DFT results

Formula; Case; Functional; Remark; Bond length d_Ge–F in the product for the bond formed in the reaction [Å]
Ge(111), with one Cl on each top Ge atom; etch step F(g) → F (on the site's own Ge), with none of the surface's bonds parted (the first reaction of F• near the Ge-Ge back bond of (*Ge)3GeCl), 1.25 nm² cell; r2SCAN+rVV10; a state is metallic, and so sensitive to the k-mesh; 1.82